Computed values

monoclinic ZrO<sub>2</sub> (P2<sub>1</sub>/c, monoclinic), scandium replacing zirconium (Sc<sub>Zr</sub>), charge +1, spin 1, about C1 symmetry, nucleus: Zr with 7 O at 2.06 to 2.25 Å, 2.19 Å from the atom with the most spin; PBEsol on HSE06 geometries (remark: a lower, rearranged state exists; the isotropic part lacks core polarization); ⁹¹Zr dipolar hyperfine term T (A∥ = a<sub>iso</sub> + 2T): 0.15 MHz
HfZrO<sub>4</sub> (Pc, monoclinic), aluminum replacing zirconium adjacent to nitrogen replacing oxygen (Al<sub>Zr</sub>–N<sub>O</sub>), polar orthorhombic phase, Hf and Zr in alternate (001) planes, charge +3, spin 1/2, on the O site with 1 Hf and 2 Zr at a mean 2.11 Å, about C1 symmetry, nucleus: Zr with 7 O at 2.09 to 2.30 Å, 3.01 Å from the atom with the most spin; PBEsol on HSE06 geometries (remark: the isotropic part lacks core polarization); ⁹¹Zr dipolar hyperfine term T (A∥ = a<sub>iso</sub> + 2T): -1.30 MHz